Simulation summary

Ge₁₁SiSn₄ (P3m1, no. 156), neutral Ge vacancy (V_Ge) (site 1 of 11), 48-atom cell, from the pure elements; BEEF-vdW (remark: doubtful: it includes the strain energy of another functional's geometry); E_form: 1.83 eV